DFT results

formula  case  method  remark  breaking Rh-C bond distance at the TS [angstrom]  imaginary frequency of the transition state (magnitude, rigid slab) [cm⁻¹]  q<sub>ads</sub>(TS), net Bader charge [e]  ZPE(TS) − ZPE(reactant state) [eV]
the reaction Rh(MeCp)(chd)* → Rh(MeCp)* + chd* on Rh(111) precovered with 10.2 H per nm²  1.57 nm² cell, chd: 1,3-cyclohexadiene  rev-vdW-DF2  the saddle is mainly another motion than the bond's breaking  2.19  108  0.32  -0.10